{"compound": "Cs2Cu2SSe", "space_group": "Amm2", "method": "HSE06", "electron effective mass [m_e]": 0.43}
{"compound": "In2H2SeS", "space_group": "P1", "system": "1 + 1 superlattice", "method": "rSCAN", "electron effective mass [m_e]": 0.29}
{"compound": "Sr4CuAuBi2", "space_group": "P4/nmm", "system": "2 + 2 superlattice", "method": "r²SCAN", "electron effective mass [m_e]": 0.15}
{"compound": "Ba2Sr2SeSTe2", "space_group": "Pm", "system": "2 + 2 superlattice", "method": "r²SCAN", "remark": "doubtful", "electron effective mass [m_e]": 0.41}
{"compound": "ScInN2", "space_group": "P-42_1m", "system": "2 + 2 superlattice", "method": "PBEsol", "electron effective mass [m_e]": 0.39}
{"compound": "cubic CaSiO3 perovskite", "method": "HSE06", "electron effective mass [m_e]": 0.38}
{"compound": "Al2SeSBr2", "space_group": "Pm", "method": "TPSS", "electron effective mass [m_e]": 0.34}
{"compound": "KAgBr2", "space_group": "Pmmm", "system": "3 + 3 superlattice", "method": "PBEsol", "electron effective mass [m_e]": 0.30}
{"compound": "AgAuGa2S4", "space_group": "I-4", "system": "1 + 1 superlattice", "method": "PBEsol", "electron effective mass [m_e]": 0.07}
{"compound": "BaSrSn2N4", "space_group": "I-4", "system": "1 + 1 superlattice", "method": "PBEsol", "electron effective mass [m_e]": 0.24}
{"compound": "K2InGaS4", "space_group": "C2", "system": "1 + 1 superlattice", "method": "r²SCAN", "electron effective mass [m_e]": 0.39}
{"compound": "Na2SrCaSb2", "space_group": "P-4m2", "system": "1 + 1 superlattice", "method": "PBEsol", "remark": "doubtful", "electron effective mass [m_e]": 0.62}
{"compound": "ZrSnSi2O8", "space_group": "P2/c", "system": "2 + 2 superlattice", "method": "r²SCAN", "electron effective mass [m_e]": 0.59}
{"compound": "Cu2AlGaO4", "space_group": "P2/c", "system": "2 + 2 superlattice", "method": "r²SCAN", "electron effective mass [m_e]": 0.58}
{"compound": "Rh2BiSbS2", "space_group": "P21", "system": "4 + 4 superlattice", "method": "PBEsol", "remark": "doubtful", "electron effective mass [m_e]": 2.06}
{"compound": "wurtzite-derived Zn2SbN3", "method": "revTPSS", "remark": "doubtful: the gap is so narrow that the bands may be inverted", "electron effective mass [m_e]": 0.05}
{"compound": "SiGeSe2S2", "space_group": "P1", "system": "1 + 1 superlattice", "method": "vdW-DF-C09", "electron effective mass [m_e]": 1.18}
{"compound": "Sr3MgSe2S2", "space_group": "P4mm", "system": "2 + 2 superlattice", "method": "GLLB-SC", "electron effective mass [m_e]": 0.45}
{"compound": "CaMg2Se3", "space_group": "P-3m1", "method": "PBEsol", "electron effective mass [m_e]": 0.39}
{"compound": "AgAuAl2S4", "space_group": "P3m1", "system": "2 + 2 superlattice", "method": "HSE06", "electron effective mass [m_e]": 0.45}
{"compound": "SiGeS4", "space_group": "Pc", "system": "2 + 2 superlattice", "method": "PBEsol", "electron effective mass [m_e]": 0.95}
{"compound": "Na2SiO3", "space_group": "Cmc21", "method": "PBEsol+D3", "electron effective mass [m_e]": 0.47}
{"compound": "Ga2AsP", "space_group": "Pmc21", "system": "1 + 1 superlattice", "method": "r²SCAN", "remark": "doubtful", "electron effective mass [m_e]": 0.17}
{"compound": "MgZnS2", "space_group": "P3m1", "system": "1 + 1 superlattice", "method": "r²SCAN", "electron effective mass [m_e]": 0.22}
{"compound": "Ag2ScAlO4", "space_group": "P2/c", "system": "2 + 2 superlattice", "method": "AK13", "electron effective mass [m_e]": 0.60}
{"compound": "Y2InGaC2O2", "space_group": "P3m1", "system": "1 + 1 superlattice", "method": "WC", "electron effective mass [m_e]": 0.68}
{"compound": "NaAlTe2", "space_group": "P-3m1", "method": "r²SCAN", "electron effective mass [m_e]": 0.33}
{"compound": "K6OSeS", "space_group": "P3m1", "system": "1 + 1 superlattice", "method": "optB88-vdW", "electron effective mass [m_e]": 0.32}
{"compound": "LiNaTaNbSe6", "space_group": "Cm", "system": "1 + 1 superlattice", "method": "PBEsol", "electron effective mass [m_e]": 0.65}
{"compound": "LaLuO3", "space_group": "P2/m", "system": "1 + 1 superlattice", "method": "HSE06", "electron effective mass [m_e]": 0.51}
{"compound": "Mg2SnSiN4", "space_group": "Pm", "system": "2 + 2 superlattice", "method": "r²SCAN", "electron effective mass [m_e]": 0.26}
{"compound": "GdVO4", "space_group": "I41/amd", "method": "HISS", "electron effective mass [m_e]": 1.03}